Computed values

PBEsol run on ordered In0.5Ga0.5P (P3m1), (11-20) face, t_film = 4.0 Å finished: calculated bandgap energy = 1.85 eV [experiment: In0.5Ga0.5P (phase not stated): band gap = 1.83 eV (p-type)]